Simulation summary

Compound; Case; Functional; Remark; Result
the aqueous cleavage of the Si-Ge bond of SiH2(GeH3)-GeH3 (a cluster model of SiGe) by HO2⁻ (keeping its O-O bond); 3 further explicit waters, etchant at 1 mol/L, associative path; ωB97M-V/SMD//B3LYP-D4; "this method missed its lab check; ωB97M-V's barriers for Ge and SiGe are far above those from measured etch rates"; "Gibbs free energy barrier at 25 °C (largest rise from the reactants or any preceding minimum) 36.7 kJ/mol; log10(k_Eyring/s⁻¹) per bond at 25 °C with 1 mol/L etchant 6.4; base-10 logarithm of the second-order rate constant per bond in L/(mol·s) from the Eyring equation at 25 °C and infinite dilution 6.4"
monoclinic gallium oxide; N_i, charge +1, spin 1, about Cs symmetry, nucleus: O with 3 Ga at 1.84 to 1.92 Å, 2.69 Å from the atom with the most spin, mean of 2 alike; PBEsol on HSE06 geometries; -; "¹⁷O hyperfine coupling (Axx + Ayy + Azz)/3 -10.5 MHz; axial component of the ¹⁷O hyperfine tensor, (A∥ − A_iso)/2 -2.71 MHz; ¹⁷O quadrupole coupling constant 6.71 MHz; N↑ − N↓ in the atom's Voronoi cell 0.037 electrons"
4H-SiC(0001), with one H on each top Si atom; "reaction Si-H* + Si2Cl6 → Si-Si(SiCl3)Cl2* + HCl (ligand exchange on a hydrogen-ended surface; SiCl3 = trichlorosilyl), 0.98 nm² cell"; HSE06-D3(BJ)//r2SCAN+rVV10 with a ωB97M-V cluster correction; "not checked against measurements; on the hexagonally stacked one of this polytype's two terraces"; "reactant adsorption energy (negative if bound) -0.58 eV; E(separated products) − E(separated reactants) 0.91 eV; relative energy of the adsorbed product state before desorption (separated reactants = 0) 0.69 eV; desorption energy of the gaseous byproduct 0.22 eV"
the gas-phase reaction TaEt5 + H2O → TaEt4(OH) + C2H6; -; transition-state theory on ωB97M(2)//PBE0-D3(BJ); "not checked against measurements; the barrier from the reactants' complex may be much higher"; "log10(k_obs/s⁻¹) under pseudo-first-order conditions, 100 Pa co-reactant, 200 °C 0.0; log10(k_obs/s⁻¹) under pseudo-first-order conditions, 100 Pa co-reactant, 300 °C 0.4; log10(k_obs/s⁻¹) under pseudo-first-order conditions, 100 Pa co-reactant, 400 °C 0.7"
gas-phase TaCl5···SiH(CH3)3 adduct formed prior to ligand exchange to TaHCl4 and SiCl(CH3)3; 2S+1 = 1; ωB97X-D3(BJ); -; "Si-Cl internuclear distance for the bond formed in going from reactants to products 3.56 Å; Mayer bond order (MBO) of the Si–Cl bond created during the reaction 0.00"
Si2H6* ⟶ SiH3SiH2* + H* at the Si-terminated (011) facet of RhSi (MnP structure type, lattice constants b < a < c); -; harmonic transition-state theory on optB88-vdW//rev-vdW-DF2; "the same calculation in rev-vdW-DF2 missed its lab check on barriers; no saddle, as the path falls straight to the products"; "log10(k1/s⁻¹), forward step, T = 200 °C 12.3; log10(k1/s⁻¹), forward step, T = 300 °C 12.5; log10(k1/s⁻¹), forward step, T = 400 °C 12.5; log10 of the reactive sticking coefficient at 300 °C 0.0"
the aqueous cleavage of the Si-O bond of SiH(OH)2-OSiH3 (a cluster model of hydrogen silsesquioxane) by H3PO4; 3 further explicit waters, etchant at 1 mol/L, associative path; r2SCAN-D4/SMD//B3LYP-D4; this method missed its lab check; ΔGPC relative to isolated reactants (T = 25 °C) 20.2 kJ/mol
amorphous In-Ga-Zn oxide (In:Ga:Zn = 1:3:6); "O atom (bonded to 1 Ga and 2 Zn; 2.73 Å from the defect) at an O vacancy holding one H (charge -1; as H on metal; the missing O was bonded to 1 Ga and 3 Zn; nearest metals Ga at 1.8 Å, Zn at 1.9 Å, Zn at 2.2 Å, Zn at 2.6 Å and Zn at 3.3 Å)"; DFT (r2SCAN); "such values missed their lab check; a learned potential made the glass; metals trap two of the electrons, and in HSE06 such forms are almost never as stable as charge +1"; "electric quadrupole coupling constant C_Q of the O-17 nucleus 4.56 MHz; quadrupole asymmetry parameter η 0.81"